DFT results

Q: What does r2SCAN ΔSCF on r2SCAN+rVV10 geometries give for an F atom (bonded to C; one of 6 alike) of intact adsorbed hexafluoroacetylacetone (enol) on OH-terminated amorphous Al2O3 (7.2 OH nm⁻²) (areal coverage of 0.90 per square nanometer) (remark: its lab check passed, but had no case like this; one small patch, and a learned potential made the glass; the surface is metastable, as it has a lower form)?
A: The F 1s core-level binding energy (CLBE, from the surface's pre-adsorption vacuum level, aligned to one measured peak) is 693.67 eV.

Q: What does HSE06 ΔSCF on r2SCAN+rVV10 geometries give for an F atom (bonded to Si of the surface) of reacted XeF2 (split into CH3FXe (with CH3 from the slab, with no bond to the surface) and F (on Si)) on α-cristobalite-type SiO2(101) with 4.9 CH3/nm² attached to surface silicon atoms (areal coverage of 0.61 per square nanometer) (remark: its lab check passed, but had no case like this; other products may be lower)?
A: The F 1s core-level binding energy (CLBE, from the surface's pre-adsorption vacuum level, aligned to one measured peak) is 691.62 eV.

Q: What does PBEsol ΔSCF on r2SCAN+rVV10 geometries give for an F atom (in F3W; bonded to W, and to Ru of the surface; one of 2 alike) of the adsorbed product of the step WF4* → WF3* + F* (earlier: WF6 dissociates at its bond to F, then the fragment gives F to the face) on bare Ru(0001) (coverage 0.99 per nm²) (remark: its lab check passed, but had no case like this; the product may have lower forms)?
A: The F 1s XPS peak position on a Fermi-referenced binding-energy scale calibrated with one measured line is 684.21 eV.

Task: estimate the r2SCAN ΔSCF on r2SCAN+rVV10 geometries result for an F atom (bonded to Hf of the surface) of reacted SiF4 (split into F3Si (on Hf and O) and F (on Hf)) on clean (-111)-oriented monoclinic HfO2 surface (areal coverage of 0.76 per square nanometer) (remark: its lab check passed, but had no case like this; other products may be lower).
Answer: F 1s core-level binding energy (CLBE, from the surface's pre-adsorption vacuum level, aligned to one measured peak) 689.27 eV

Q: What does r2SCAN ΔSCF on r2SCAN+rVV10 geometries give for an F atom (bonded to Zr of the surface) of reacted HF (split into F (on Zr) and H (on O)) on clean (-111)-oriented monoclinic ZrO2 surface (areal coverage of 0.75 per square nanometer) (remark: its lab check passed, but had no case like this; other products may be lower)?
A: The F 1s core-level binding energy (CLBE, from the surface's pre-adsorption vacuum level, aligned to one measured peak) is 689.01 eV.

Task: estimate the r2SCAN ΔSCF on r2SCAN+rVV10 geometries result for an F atom (in C4F6; bonded to C; F-C 1.30 Å; one of 2 alike) of reacted octafluorocyclobutane (split into C4F6 (on Ti) and 2 × F (on Ti)) on clean TiN(100) surface (areal coverage of 0.86 per square nanometer) (remark: its lab check passed, but had no case like this; other products may be lower; a charge-transfer final state, so the main line may lie higher).
Answer: F 1s XPS peak position on a Fermi-referenced binding-energy scale calibrated with one measured line 689.30 eV

Q: What does PBEsol ΔSCF on r2SCAN+rVV10 geometries give for an F atom (bonded to Ti of the surface) of adsorbed atomic F on clean C54-TiSi2(001) (areal coverage of 0.64 per square nanometer) (remark: its lab check passed, but had no case like this; the thin slab distorts; the surface is metastable, as it has a lower form)?
A: The F 1s XPS peak position on a Fermi-referenced binding-energy scale calibrated with one measured line is 683.84 eV.

Q: What does RPBE ΔSCF on r2SCAN+rVV10 geometries give for an F atom (bonded to C; one of 6 alike) of intact adsorbed hexafluoroacetylacetone (enol) on adsorbate-free Ir (111) facet (areal coverage of 0.98 per square nanometer) (remark: its lab check passed, but had no case like this)?
A: The F 1s XPS peak position on a Fermi-referenced binding-energy scale calibrated with one measured line is 686.87 eV.

Q: What does r2SCAN ΔSCF on r2SCAN+rVV10 geometries give for an F atom (bonded to Hf) of intact adsorbed HfF4 on adsorbate-free Mo (110) facet (areal coverage of 0.89 per square nanometer) (remark: its lab check passed, but had no case like this)?
A: The F 1s XPS peak position on a Fermi-referenced binding-energy scale calibrated with one measured line is 684.64 eV.

Task: estimate the r2SCAN ΔSCF on r2SCAN+rVV10 geometries result for an F atom (bonded to Ta; F-Ta 1.88 Å; one of 3 alike) of intact adsorbed TaF5 on bare (100)-oriented silicon surface with asymmetric dimers in a primitive (2×2) pattern (areal coverage of 0.85 per square nanometer) (remark: its lab check passed, but had no case like this; partly dissociated, with a bond stretched by over 18%; less sure, as electrons probably drifted into a level that the hole pulls down).
Answer: F 1s core-level binding energy (CLBE, from the surface's pre-adsorption vacuum level, aligned to one measured peak) 690.57 eV

Q: What does PBEsol ΔSCF on r2SCAN+rVV10 geometries give for an F atom (in C4F5; bonded to C; F-C 1.31 Å; one of 2 alike) of reacted hexafluorobutadiene (split into C4F5 (on N) and F (on Si)) on amorphous Si3N4 (NH2: 4.3 nm⁻², NH: 4.3 nm⁻²) (areal coverage of 0.86 per square nanometer) (remark: its lab check passed, but had no case like this; one small patch, and a learned potential made the glass; the surface is metastable, as it has a lower form; other products may be lower)?
A: The F 1s core-level binding energy (CLBE, from the surface's pre-adsorption vacuum level, aligned to one measured peak) is 692.47 eV.

Task: estimate the PBEsol ΔSCF on r2SCAN+rVV10 geometries result for an F atom (in F5Mo; bonded to Mo) of reacted MoF6 (split into F5Mo (on Al and Ru) and F (on Al and Ru)) on clean RuAl(110) surface (areal coverage of 1.00 per square nanometer) (remark: its lab check passed, but had no case like this; other products may be lower).
Answer: F 1s XPS peak position on a Fermi-referenced binding-energy scale calibrated with one measured line 684.31 eV

Task: estimate the PBEsol ΔSCF on r2SCAN+rVV10 geometries result for an F atom (in F5Mo; bonded to Mo, and to Rh of the surface; F-Mo 2.04 Å, F-surface Rh 2.23 Å; one of 2 alike) of the adsorbed product of the step MoF6 → MoF5* + F* on bare Rh(111) (coverage 1.01 per nm²) (remark: its lab check passed, but had no case like this; the product may have lower forms).
Answer: F 1s XPS peak position on a Fermi-referenced binding-energy scale calibrated with one measured line 683.27 eV

Task: estimate the r2SCAN ΔSCF on r2SCAN+rVV10 geometries result for an F atom (bonded to Ti, and to Al of the surface; one of 3 alike) of intact adsorbed TiF4 on bare NiAl(110) (coverage 1.08 per nm²) (remark: its lab check passed, but had no case like this).
Answer: F 1s XPS peak position on a Fermi-referenced binding-energy scale calibrated with one measured line 685.18 eV

Task: estimate the HSE06 ΔSCF on r2SCAN+rVV10 geometries result for an F atom (in F5Mo; bonded to Mo; F-Mo 1.85 Å) of reacted MoF6 (split into F5Mo (on O and Ti) and F (on Ti)) on pristine (101) facet of anatase TiO2 (areal coverage of 0.86 per square nanometer) (remark: its lab check passed, but had no case like this; other products may be lower).
Answer: F 1s core-level binding energy (CLBE, from the surface's pre-adsorption vacuum level, aligned to one measured peak) 690.44 eV